{"formula": "(100) Hg3SeTe2 surface", "sg": "I-4m2", "case": "d_slab = 9.1 Å", "xc": "rSCAN", "calculated band gap [eV]": 0.73}
{"formula": "(001) Sc5S2 surface", "sg": "C2/c", "case": "d_slab = 9.3 Å", "xc": "HSE12s", "calculated band gap [eV]": 0.00}